With r2SCAN meta-GGA, we obtain for Cs2B6H6 [Fm-3m] an electron density of states mass of 1.4 m_e, an effective density of conduction states at 300 K of 4.4e+19 per cm³, a distance to the next conduction band of 0.84 eV, a hole mass of 7.1 m_e, a hole density of states mass of 11 m_e and an effective density of valence states at 300 K of 9.8e+20 per cm³.
Calculations on Sr2CrVO6 [Fm-3m] with r2SCAN+U yield an electron density of states mass of 2.2 m_e, an effective density of conduction states at 300 K of 8.4e+19 per cm³, a distance to the next conduction band of its spin of 0.42 eV, a hole mass of 2.5 m_e, a hole density of states mass of 4.1 m_e and an effective density of valence states at 300 K of 2.1e+20 per cm³.
With r2SCAN+rVV10, we obtain for Ca₃SSe₂ [P3̄m1] an electron density of states mass of 1.0 m_e, an effective density of conduction states at 300 K of 2.6e+19 per cm³, a distance to the next conduction band of 1.66 eV, a hole mass of 0.75 m_e, a hole density of states mass of 1.2 m_e and an effective density of valence states at 300 K of 3.2e+19 per cm³.
With r2SCAN+U, we obtain for Co₂O₅Sr₂ [C2] an electron density of states mass of 22 m_e, an effective density of conduction states at 300 K of 2.5e+21 per cm³, a distance to the next conduction band of its spin of 0.05 eV, a hole mass of 3.2 m_e, a hole density of states mass of 4.4 m_e and an effective density of valence states at 300 K of 2.3e+20 per cm³.